First-principles data

SrMg2SbBi (No. 8) by DFT-r2SCAN → lattice constant a 8.257 Å, b-axis lattice constant 4.768 Å, lattice constant c 7.929 Å, density ρ 4.968 g/cm3, average nearest-neighbor distance 3.003 Å, mean bond length at the Mg site for 4-fold coordination 2.913 Å